First-principles data

r²SCAN+rVV10 run on Ag(100) deposited on CdBr2(0001) [4H polytype] (remark: this method failed a lab check: work of separation) finished: work of separation = 0.363 J/m²